At the optB88-vdW level, AgAl2S4 (P-42m, No. 111) shows an atomic volume of 22.4 Å3/atom.